Calculated properties

Calculations on silicon at the arsenic position (SiAs) in Ni₂Zn₂SbAs [P4mm] (1/4 substitution) with DFT (PBEsol) yield a density of states within about 0.4 eV of the Fermi level of 0.402 states/eV per atom.